DFT results

Compound, System, Theory, Remark, Free-carrier plasma energy in the c direction [eV]
anti-CdI2-type Ta2C, at 9 GPa, r2SCAN, doubtful, 4.182